Simulation summary

compound & symmetry & system & theory & remark & electron affinity [eV] \\
\hline
InGa$_5$TeSe$_5$ & - & ultrathin sheet & r2SCAN+rVV10 & doubtful & 3.7 \\
InGeS3 & P-31m & sheet, 1 layer & r2SCAN+D3(BJ)-ATM & - & 4.4 \\
BaZnTiSe4 & P4/nbm & (100) surface, 12.2 Å film & HSEsol+SOC & - & 3.8 \\
GaAlAsSb & Pmc21 & (010) surface, 14.4 Å film & WC & - & 4.2 \\
Rb$_2$NiBr$_5$ & No. 107 & (100) surface, 18.6 Å film & DFT (PBEsol) & - & 5.6 \\
CuSnBiSe$_3$ & No. 11 & (010) surface, 8.1 Å film & DFT (PBEsol) & - & 4.4 \\
BiAsSe$_3$ & No. 160 & ultrathin sheet, 1 layer & optB88-vdW & - & 5.3 \\
stannite-type Cu$_2$HgSiTe$_4$ & - & (100) surface, 12.2 Å film & DFT-LDA & - & 4.5 \\
Sb$_3$AsS$_6$ & - & neutral arsenic antisite on the antimony site (3-fold site) in a sheet, 40-atom cell & DFT (PBEsol) & doubtful & 4.5 \\
MgCdSe2 & R-3m & (11-20) surface, 7.9 Å film & r2SCAN meta-GGA & - & 4.3 \\
PbBi$_2$S$_4$ & No. 166 & ultrathin sheet, 1 layer & HSE06 hybrid DFT & - & 5.1 \\
CoCl$_3$ & No. 162 & ultrathin sheet, 1 layer & HSE06 hybrid DFT & - & 4.8 \\
Cd$_4$HgS$_4$Te & No. 44 & (100) surface, 4.2 Å film & HSE06 hybrid DFT & - & 3.7 \\
Cu$_3$Nb$_2$O$_8$ & No. 2 & (001) surface, 17.3 Å film & HSE06 hybrid DFT & not the ground state & 5.7 \\
CsLiZrF$_6$ & No. 149 & (11-20) surface, 8.2 Å film & DFT-LDA & - & 2.7 \\
K4AgCl5 & I4 & (100) surface, 14.3 Å film & HSE06 hybrid DFT & - & 1.7 \\